Simulation summary

Pt3Rh on amorphous SiO2 | DFT-r2SCAN (remark: a learned potential made the glass) | EWF: 5.162 eV | electrode work function (WF) after interface cleavage: 5.305 eV | unrelaxed work of adhesion: 0.541 J/m^2
Ti(0001) covered by HfB<sub>12</sub>(111) | r2SCAN+rVV10 | work of separation: 8.73 J/m^2 | minimum interfacial distance: 2.31 Å | contact potential: 1.31 eV
Hf<sub>2</sub>Cu deposited on GaN(000-1) | DFT-r2SCAN | interfacial energy: -1.10 J/m^2
amorphous Y0.9Hf0.1O1.55 on GaN | DFT-r2SCAN (remark: a learned potential made the glass) | insulator density: 5.398 g cm⁻³ | high-frequency dielectric constant of the insulator: 3.821
SrBr<sub>2</sub>(110)/BaSe<sub>3</sub>(101) heterojunction | r2SCAN+rVV10 with HSE06 band edges | valence band lineup (film measured from the substrate): -1.90 eV | conduction band lineup (film measured from the substrate): 1.76 eV
TiN on c-BN(001) | r2SCAN with HSE06 band edges (remark: this method failed its lab check) | electron barrier height: 2.37 eV | hole barrier height: 3.42 eV
film of crystalline Ti<sub>3</sub>AlC<sub>4</sub> on amorphous Al<sub>2</sub>O<sub>3</sub>, with 4.5 interfacial O atoms per nm² | r2SCAN with HSE06 band edges (remark: a learned potential made the glass; doubtful) | hole barrier height: 4.349 eV
KTa0.5Sb0.5O3/KNbO3 on SrTiO3(001) | a dielectric-dependent hybrid + SOC (remark: this method failed a lab check: barrier for electrons) | conduction band lineup (second layer measured from the first layer): -1.940 eV
Ti<sub>2</sub>AlN(10-10) on LuNiSb(110) | r2SCAN+rVV10 with HSE06 band edges (remark: this method failed a lab check: a barrier's change between two metals on one substrate) | electron barrier height: 0.31 eV | hole barrier height: 0.03 eV
TiN(100)/monolayer PbI<sub>2</sub> junction | r2SCAN+rVV10 | rigid work of separation: 0.375 J/m^2 | vertical distance between the monolayer and the surface: 3.266 Å | WF of the contact: 2.845 eV | change in vacuum level upon adsorption of the 2D material: 0.622 eV
Hf<sub>2</sub>N<sub>2</sub>S(01-11) covered by Ni<sub>3</sub>Ge(100) | r2SCAN+rVV10 (remark: this method failed a lab check: work of separation) | work of separation: 2.72 J/m^2
OsO<sub>2</sub> deposited on AlGaN<sub>2</sub>(10-10) | r2SCAN with HSE06 band edges (remark: this method failed its lab check) | electron barrier height: 3.31 eV | hole barrier height: 0.87 eV